{"formula": "cubic lithium rhodium oxide LiRhO2", "sg": "Fd-3m", "xc": "DFT (r2SCAN)", "computed band gap [eV]": 1.85}
{"formula": "cubic zirconium indium hydride Zr3InH", "sg": "Pm-3m", "xc": "DFT (r2SCAN)", "magnetization M [μB per atom]": 0.00}
{"formula": "RbNaTeCl6", "sg": "P312", "xc": "r2SCAN+rVV10", "crystallographic density D_x [g/cm^3]": 2.58, "energy relative to the most stable decomposition products [meV atom⁻¹]": 42, "cohesive energy per atom [eV atom⁻¹]": 2.81}
{"formula": "rhombohedral magnesium indium gallium sulfide MgInGaS4", "sg": "R3m", "xc": "r2SCAN+rVV10", "formation energy [eV atom⁻¹]": -1.03}
{"formula": "tetragonal thorium iridium silicide ThIr2Si2", "sg": "P4/nmm", "xc": "DFT (r2SCAN)", "volume [Å³/atom]": 17.3}
{"formula": "orthorhombic magnesium niobium boride MgNbB4", "sg": "Immm", "xc": "DFT (r2SCAN)", "r2SCAN resistivity of a square wire of width 8 nm at 300 K [uOhm cm]": 16.2}
{"formula": "cubic Ni2ZrAl intermetallic", "sg": "Fm-3m", "xc": "DFT (r2SCAN)", "magnetization M [μB per atom]": 0.00}
{"formula": "monoclinic AuSiSb", "sg": "Cc", "xc": "r2SCAN+D4", "computed lowest direct bandgap [eV]": 0.40}